Simulation summary

## bare monoclinic HfO2(-111), etch step *OH + *OH → *O + H2O(g) (H2O forming from OH and a neighbouring OH; once the site has reacted with 2 HF), 1.31 nm² cell
r2SCAN+rVV10 results
remark: the initial surface may have a lower form; the reference surface relaxed to a lower form; the saddle covers only a later part of the step
zero-point correction to the activation barrier: -0.13 eV

## clean ZnO(10-10) (wurtzite), reaction Sn(NMe2)4 → Sn(NMe2)3* + NMe2* (dissociative adsorption), A = 1.34 nm² per surface cell
r2SCAN+rVV10 results
remark: crowded by its periodic images; the saddle may be that of another motion
zero-point correction to the activation barrier (from the adsorbed state): -0.09 eV
zero-point correction to the transition-state energy (relative to the separated reactants): -0.05 eV

## β-phase Si3N4(0001) at coverages of 6.0 NH2 nm⁻² and 6.0 NH nm⁻², reaction Si-N-H* + WF6 → Si-N-WF5* + HF (next cycle's ligand exchange; following N-H* + SiCl4 → N-SiCl3* + HCl and then N-SiCl3* + NH3 → N-SiCl2(NH2)* + HCl and then N-SiCl2(NH2)* + NH3 → N-SiCl(NH2)2* + HCl and then N-SiCl(NH2)2* + NH3 → N-Si(NH2)3* + HCl; the grafted Si is bonded to one NH of the surface), in-plane supercell area of 1.50 nm²
r2SCAN+rVV10 results
zero-point correction to the activation barrier (from the adsorbed state): -0.15 eV
zero-point correction to the transition-state energy (relative to the separated reactants): -0.05 eV
zero-point correction to the adsorption energy before reaction: 0.11 eV
zero-point correction to the reaction energy (from the separated reactants to the separated products): -0.07 eV

## (100) germanium with a 2×1 dimer reconstruction and every dimer atom singly H-terminated, etch step (*Ge)2(*GeH)GeH + NF2(g) → (*Ge)2(*GeH)Ge• + NHF2(g) (NF2• taking H), simulation cell of 1.28 nm²
r2SCAN+rVV10 results
zero-point correction to the activation barrier (from the adsorbed state): -0.05 eV
zero-point correction to the transition-state energy (relative to the separated reactants): -0.03 eV
zero-point correction to the adsorption energy before reaction: 0.01 eV
zero-point correction to the reaction energy (from the separated reactants to the separated products): 0.16 eV

## Si0.5Ge0.5(100) bearing OH at every dimer Si and H at every dimer Ge, on alternate sides of the dimer row, reaction O-H* + Si2Cl6 → O-Si(SiCl3)Cl2* + HCl (first ligand exchange; SiCl3 = trichlorosilyl), A = 1.22 nm² per surface cell
r2SCAN+rVV10 results
remark: one random arrangement of the alloy
zero-point correction to the activation barrier (from the adsorbed state): -0.05 eV
zero-point correction to the transition-state energy (relative to the separated reactants): -0.03 eV
zero-point correction to the adsorption energy before reaction: 0.03 eV
zero-point correction to the reaction energy (from the separated reactants to the separated products): -0.10 eV

## otherwise clean AlN(10-10), reaction In(CH3)2* + H* → InCH3* + CH4(g) (elimination from an adsorbed fragment; the group's CH3 leaves with the other site's H) at two bonded surface atoms (Al-H and N-In(CH3)2), 1.23 nm² cell
r2SCAN+rVV10 results
remark: the saddle covers only a later part of the step; the surface rearranged as it relaxed
zero-point correction to the activation barrier (from the start of the path): -0.07 eV

## amorphous SiO2 surface with an F coverage of 4.1 nm⁻², ligand transfer F* + HBr → Br* + HF, which hands Br to a top Si atom (originally bonded to 3 O and 1 F), surface area of 1.45 nm² per cell
r2SCAN+rVV10 results
remark: one patch of a glass that a learned potential made; the surface is metastable, as it has a lower form
zero-point correction to the activation barrier (from the adsorbed state): -0.01 eV
zero-point correction to the transition-state energy (relative to the separated reactants): 0.02 eV
zero-point correction to the adsorption energy before reaction: 0.03 eV
zero-point correction to the reaction energy (from the separated reactants to the separated products): 0.03 eV